DFT results

compound & space group & system & functional & remark & IP [eV] \\
\hline
half-Heusler HfPdSn(110) & - & top layer HfPdSn, then HfPdSn, from the bulk band edges & r²SCAN & - & 4.49 \\
Ag2GeS3 & Cmc21 & (110) surface, ending in GeS2 over Ag, from the bulk band edges & r²SCAN & - & 5.87 \\
monoclinic Tm(OH)$_2$Cl(100) & P2$_1$/m & top layer O, then H, from the bulk band edges & r²SCAN+rVV10 & 4f levels left out & 7.41 \\
orthorhombic BiMnGaO$_5$ (bismuth manganese gallium oxide) & Pbam & (001)-oriented surface, top layer half a plane of Bi$_2$O$_2$, then MnO$_2$, from the bulk band edges & HSE06 & - & 5.34 \\
orthorhombic PbTi$_2$O$_5$ (lead titanium oxide) & Pmmn & (011)-oriented surface, top layer O, then Pb, from the bulk band edges & HSE06 & - & 6.38 \\
emplectite (BiCuS$_2$) & - & (102)-oriented surface, top layer S, then 2 Cu, from the bulk band edges & r²SCAN+rVV10 & - & 4.98 \\
monoclinic Ag$_2$CuFeF$_7$ (silver copper iron fluoride) & C2/c & (20-1)-oriented surface, top layer half a plane of F, then F and F, from the bulk band edges & HSE06 & - & 7.46 \\
monoclinic ZnSe$_2$O$_5$(11-1) & C2/c & top layer O, then Se, from the bulk band edges & HSE06 & - & 7.00 \\
KCdCl3 & Pnma & (001) surface, ending in Cl over Cd, from the bulk band edges & HSE06 & - & 8.75 \\
monoclinic Tl$_2$HfSe$_3$ (thallium hafnium selenide) & P2$_1$/m & (100)-oriented surface, top layer Tl, then Se, from the bulk band edges & HSE06 & - & 3.83 \\
trigonal Ca$_{10}$(PO$_4$)$_6$Te(01-11) & P-3 & top layer O, then Ca and O, from the bulk band edges & r²SCAN & - & 4.59 \\
Y2(CO3)3 & I213 & (111) surface, ending in 3 O over 3 O and YC3O3, from the bulk band edges & r²SCAN & - & 8.46 \\
monoclinic LiCoF$_4$ (lithium cobalt fluoride) & P2$_1$/c & (001)-oriented surface, top layer F, then F and LiCo, from the bulk band edges & r²SCAN+U & - & 9.30 \\
SiTe2 & I-42d & (001) surface, ending in Si over 2 Te, from the bulk band edges & HSE06 & - & 5.89 \\
monoclinic Bi$_4$SeS$_5$(11-2) & C2/m & top layer Bi$_2$S$_2$, then SeS, from the bulk band edges & r²SCAN+rVV10 & - & 5.16 \\
SrBiS2F & P4/nmm & (112) surface, ending in S (out of SrS) over Bi, half a plane of F, S, Sr (out of SrS) and SrS, from the bulk band edges & r²SCAN+rVV10 & - & 5.25 \\